I-substituted InGaZnO4 (R3m, 2.78% of the O sublattice, 1.4×10²¹ cm⁻³), crystal with Ga and Zn in separate layers, periodic array of neutral dopants, site beside 1 Ga and 3 Zn, at the undoped r2SCAN lattice, no spin-orbit coupling by LAK on r2SCAN geometries (remark: not checked against measurements) → rms electron–impurity matrix element times supercell volume at momentum transfer 0.73 Å⁻¹, 1.51 eV from the band edge 37 eV Å³